DFT results

Calculations on BaCuFeCmO$_5$ [P4mm, No. 99] with r2SCAN+U yield an E(VB) − E(VB−1) in the spin channel of the valence-band maximum of 0.46 eV. Calculations on NaNiAsO$_4$ [R-3, No. 148] with r2SCAN+U yield an E(VB) − E(VB−1) in the spin channel of the valence-band maximum of 0.00 eV. Calculations on CaLaFeO$_4$ [C222$_1$, No. 20] with r2SCAN+U yield an E(VB) − E(VB−1) in the spin channel of the valence-band maximum of 0.23 eV. With r2SCAN meta-GGA, we obtain for MnTiS$_3$ [R-3, No. 148] an E(VB) − E(VB−1) in the spin channel of the valence-band maximum of 0.00 eV. Calculations on CsAgNiCl$_6$ [P312, No. 149] with r2SCAN+U+rVV10 yield an E(VB) − E(VB−1) in the spin channel of the valence-band maximum of 0.00 eV. Calculations on Ag$_2$Ni(BO$_3$)$_2$ [C2/m, No. 12] with r2SCAN+U yield an E(VB) − E(VB−1) in the spin channel of the valence-band maximum of 0.11 eV. Calculations on CrTa2O5N [Cm] with r2SCAN+U yield an E(VB) − E(VB−1) in the spin channel of the valence-band maximum of 0.03 eV. With r2SCAN+U, we obtain for wolframite-type nickel molybdate an E(VB) − E(VB−1) in the spin channel of the valence-band maximum of 0.00 eV. Calculations on K2Cu(C2O4)2·4H2O [P21/c] with r2SCAN+rVV10 yield an E(VB) − E(VB−1) in the spin channel of the valence-band maximum of 0.00 eV and a ΔE to VB top of opposite spin of 0.52 eV. Calculations on K$_3$Zn$_2$MnF$_9$ [P4/mmm, No. 123] with r2SCAN+U yield an E(VB) − E(VB−1) in the spin channel of the valence-band maximum of 0.23 eV. Calculations on Sr$_4$MnRe$_2$O$_{12}$ [R-3m, No. 166] with r2SCAN+U yield an E(VB) − E(VB−1) in the spin channel of the valence-band maximum of 0.00 eV. Calculations on CaRhF$_6$ [C2/m, No. 12] with r2SCAN meta-GGA yield an E(VB) − E(VB−1) in the spin channel of the valence-band maximum of 0.00 eV.